Calculated properties

- bare NiSi(010), in the setting Pnma, whose b is the shortest axis, surface Ni atom (bonded to 4 Si, and to Cl of the adsorbate; 0.2 Å above the adsorbate-free surface's top heavy atom) beside reacted WCl6 (split into Cl4W (on Ni and Si) and 2 × Cl (on Si)), coverage 0.89 per nm²: RPBE ΔSCF on r2SCAN+rVV10 geometries (remark: its lab check passed, but had no case like this; the thin slab distorts; the surface is metastable, as it has a lower form; other products may be lower) core-level Ni 2p3/2 binding-energy shift (relative to the substrate's own line) -0.82 eV